| Crystal | Symmetry | System | Functional | Remark | Result |
|---|---|---|---|---|---|
| B3NPAs | Cm | (010) surface, 5.9 Å film | SG4 | - | electron affinity 4.19 eV |
| LaGe5 | Immm, #71 | Sn substituting for Ge (10-fold site), 1 out of 20 | PET-MAD-S 1.6 (machine-learned potential) | - | substitution energy 0.03 eV |
| Sc4PdAg3 | P4/mmm, #123 | (110) surface plane, slab thickness = 9.4 Å | r2SCAN meta-GGA | - | mean distance to the nearest neighbour 2.806 Å; distance between the film's outermost nuclei 7.301 Å; shortest distance between two atoms 2.666 Å |
| RuRh4Al5 | P4/mmm, #123 | Ag substituting for Ru, 1 out of 4 | r2SCAN+D3(BJ)-ATM | - | density of states within about 0.4 eV of the Fermi level 0.236 states/eV per atom |
| Pt7Ni2 | P-31m, #162 | (11-20) surface plane, slab thickness = 9.4 Å | HSE06 hybrid DFT | doubtful: it includes the strain energy of another functional's geometry | surface energy 1.94 J/m² |
| Hf3SnO8 | C2/m, #12 | neutral Hf vacancy (site 1 of 2), 36-atom supercell, referenced to the pure elements | DFT (PBEsol) | - | defect formation energy 17.68 eV |
| MgLa2CoC | P4/mmm, #123 | B substituting for C, 1 out of 6 | HSE06 hybrid DFT | - | substitution energy 0.36 eV |
| Cu2As2ClF9 | P1, #1 | middle pair | rVV10 | not the ground state | computed widest gap near the Fermi level 2.389 eV; computed gap between filled and empty levels 0.519 eV |
| Mg4In2N | I41/amd | neutral Mg vacancy (11-fold site), 28-atom cell, from the pure elements | WC | doubtful: it includes the strain energy of another functional's geometry | defect formation energy 1.35 eV |
| Ba4Bi2S | I4/mmm, #139 | - | PET-OMat-S (machine-learned potential) | - | shear modulus (Hill average) 10.41 GPa; Young's modulus (Hill average) 27.53 GPa; elastic constant C11 63.11 GPa; elastic constant C12 3.86 GPa; elastic constant C13 10.97 GPa; elastic constant C33 55.59 GPa |
| Mn3CuAl4 | P4/mmm | - | r2SCAN meta-GGA | - | lattice constant a 2.756 Å; lattice constant c 14.05 Å |
| ordered CoIn0.2Al0.8 | P4/mmm, #123 | (101) surface plane, slab thickness = 11.1 Å | HISS | doubtful: it includes the strain energy of another functional's geometry | surface energy 0.44 J/m² |